First-principles data

Calculations on the (100) surface of Sr2HfSnO6 (I4/m) (11.3 Å film) with RPBE (remark: doubtful: it includes the strain energy of another functional's geometry) yield a surface energy of 1.06 J/m2.